crystal	symmetry	system	functional	remark	result
bare In<sub>0.5</sub>Ga<sub>0.5</sub>As (110) substrate	-	F atom (bonded to 2 In of the surface) of reacted ClF3 (split into Cl (on As and In), F (on Ga), F (on In) and F (on Ga and In)), adsorption density 0.69 nm⁻²	HSE06 ΔSCF on r2SCAN+rVV10 geometries	not checked against measurements; the alloy is an ordered stand-in; other products may be lower	F 1s core-level shift vs. the mean of the 3 F atoms bonded to Cl in gas-phase ClF<sub>3</sub> -4.26 eV
Al(CH<sub>3</sub>CH(CH<sub>2</sub>)CH<sub>3</sub>)2* → Al(CH<sub>3</sub>CH(CH<sub>2</sub>)CH<sub>3</sub>)* + CH<sub>3</sub>CH(CH<sub>2</sub>)CH<sub>3</sub>* on Al-terminated Ni<sub>2</sub>Al<sub>3</sub>(10-11)	-	-	r2SCAN+rVV10//rev-vdW-DF2	the same calculation in rev-vdW-DF2 missed its lab check; the saddle has no imaginary mode on a rigid slab	E<sub>a</sub> from the adsorbed reactant 0.15 eV
wurtzite GaN	-	Sc<sub>Ga</sub>–Be<sub>i</sub>, charge +2, Cs symmetry, local vibrational mode: the 2nd highest of 7	r2SCAN	-	mode frequency (harmonic) 826 1/cm
reaction CoCp(CO)2* → Co(cyclo[CCHCHCHCH])(CO)2* + H* on Co/Si-terminated CoSi2(110)	-	-	harmonic transition-state theory on RPBE//rev-vdW-DF2	it probably has a faster way to split	log10(k<sub>f</sub>/s⁻¹) at 200 °C 4.2; log10(k<sub>f</sub>/s⁻¹) at 300 °C 5.9; log10(k<sub>f</sub>/s⁻¹) at 400 °C 7.0; log₁₀(k_−1/s⁻¹), reverse step, per site with θ = 1 for each reacting adsorbate, T = 300 °C 2.8; log10 of the probability of reaction per surface impingement from the gas at 300 °C -10.1
hafnium zirconium oxide HfZrO<sub>4</sub>	Pc, no. 7	Ta<sub>Hf</sub>–H<sub>i</sub>, net spin moment: 0 μB for charge 0, 1 μB for charge -1, metastable defect configuration for charge -1	DD-r2SCAN	-	charge-state transition level (1−/0) referenced to the VBM 5.14 eV; charge-state transition level (1−/0) under the CBM 1.19 eV
monoclinic Ga<sub>2</sub>O<sub>3</sub>	-	Mg<sub>Ga</sub>–Mg<sub>Ga</sub>, charge 0, spin 1, on the Ga site with 4 O at a mean 1.84 Å and the Ga site with 6 O at a mean 2.00 Å, about C1 symmetry, nucleus: Ga with 4 O at 1.82 to 1.88 Å, 1.88 Å from the atom with the most spin	r2SCAN on HSE06 geometries	the isotropic part lacks core polarization; in a test radical the isotropic part was over 25% off the all-electron value	isotropic hyperfine parameter a(⁶⁹Ga) -38.8 MHz; dipolar hyperfine coupling T(⁶⁹Ga) (A∥ = A<sub>iso</sub> + 2T) -0.68 MHz
reaction Pt(CH3)3(Cp)* → Pt(CH3)2(Cp)* + CH3* on Si-terminated PtSi(011) (axes b < a < c) precovered with 5.7 Cl per nm²	-	1.58 nm² of surface per periodic cell	RPBE//rev-vdW-DF2	the surface itself rearranges; it binds differently on the clean surface	E<sub>TS</sub>(covered) − E<sub>TS</sub>(clean), both relative to the gas phase 1.28 eV
O vacancy near the interface of SiO<sub>2</sub> on Si<sub>0.75</sub>Ge<sub>0.25</sub>(110) strained to Si	-	d = 4.3 Å from interface 1 into a-SiO<sub>2</sub>, local coordination 2 × Si	HSE06	one site in one model	total spin magnetic moment (q = 0) 0.00 μ_B; smallest Si-Si interatomic distance across the vacant site (charge state 0) 2.42 Å